Computed values

| crystal | symmetry | system | functional | remark | result |
|---|---|---|---|---|---|
| Ti_Hf point defect in a-HfO2 sandwiched by Ru(0001) contacts | - | 2.8 Å from the electrode's outer plane at interface 1, at a site bonded to 5 O + 3 Ru, 10.5×10¹³ per cm² | LAK | one site in one model; includes a wider rearrangement of the stack; far spins add noise; not checked against measurements | E^f at the electrode EF against elemental hcp Ti and hcp Hf 0.82 eV |
| wurtzite AlN | P63mc | Al on N's site, net spin 1 μB at charge -1 and 0 μB at charge -2 | r2SCAN meta-GGA | this method missed its lab check | ε(−/2−) − Ev 4.17 eV; Ec − ε(−/2−) 0.74 eV |
| nitrogen on the oxygen site near the interface of a-SiO2 on a-InGaZnO4 | - | 1.3 Å into the amorphous SiO2 from interface 1, at a site bonded to 2 Si + 1 Zn | TASK | one site in one model; the same calculation in HSE06 missed its lab check | (0/-1) charge transition level above the a-InGaZnO4 VBM 1.03 eV |
| glassy HfF4 | - | reaction Hf(NMe2)3* + F* + HNMe2(g) → Hf(NMe2)4* + HF(g) at a top Hf atom (originally bonded to 6 F), 1.39 nm² cell | r2SCAN+rVV10 | not checked against measurements; a state may be metastable; one site of one small amorphous model | ΔE of ligand uptake 2.20 eV |
| regular O site near the amorphous SiO2/β-Ga2O3(-201) interface | - | 0.4 Å into the amorphous SiO2 from interface 1, total charge +1, reaction: O-H → H on another O, sought towards the channel's middle | r2SCAN + transition-state theory with a kT/h prefactor | one path at one site in one model; the reactants have a lower arrangement; not checked against measurements | log10(k_forward [s⁻¹]), ZPE included, at 125 °C -0.1; log10(k_forward [s⁻¹]), ZPE included, at 400 °C 5.4 |
| tetragonal rutile SnO2 | - | substitutional S impurity at the O site (S_O), net spin 1 μB at charge +5 and 0 μB at charge +4 | HISS | one charge is never the lowest (negative U); the same atoms are lower as another defect; it has rearranged away from the named sites; an unsure charge correction; this method missed its lab check | ε(5+/4+) − Ev 1.11 eV; Ec − ε(5+/4+) 2.94 eV |
| Sc diffusing along the (10-12)[1-210] STGB of hcp Ru | - | - | DFT (PBEsol) | the same calculation in r2SCAN missed its lab check | E_seg relative to the most stable bulk Ru site (negative = bound) -0.88 eV |
| WSi2 | I4/mmm | interstitial He, under 1 bar of He, if no compound forms | PBEsol on rescaled r2SCAN geometries | not checked against measurements | log10 of the helium solubility (atoms per host atom) at 100 °C -80.6; log10 of the helium solubility (atoms per host atom) at 400 °C -47.7; log10 of the helium solubility (atoms per host atom) at 800 °C -32.5 |
| W(CO)6 adsorbed on bare Ni(111) | - | coverage 1.20 per nm², intact | r2SCAN+rVV10 | this method missed its lab check; at best metastable, as a reacted form is lower in r2SCAN+rVV10 | E_ads (negative for stable adsorption) -2.77 eV |
| initially clean Rh(111) after adsorption of 5.4 O atoms per nm² | - | reaction O(g) → O(surface), 0.75 nm² cell | rev-vdW-DF2//r2SCAN+rVV10 | r2SCAN+rVV10 missed its lab check; r2SCAN+rVV10's magnetism here may be an artefact | integral reaction energy at this coverage, averaged from zero coverage -5.16 eV |
| interfacial Zn in the Mo(110)/Ti-TiN(111) coincidence interface (Ti-terminated TiN) | - | one solute atom per 0.98 nm², matched at 14:13 surface cells, rotated by 0.8°, TiN strained by 0.2% and -2.7% | r2SCAN meta-GGA | not checked against measurements; an idealized interface, with no sites tried inside the TiN | segregation energy at the preferred site with respect to the substitutional position in bulk Mo (negative = exothermic) -0.33 eV |
| abstraction reaction ZrF4 + SiCl3 → ZrF3 + SiCl3F in the gas phase | - | - | ωB97M-V//ωB97X-D3(BJ) | this method missed its lab check on activation energies | enthalpy of the doublet transition state relative to the separated reactants at 298 K 13.7 kJ mol⁻¹ |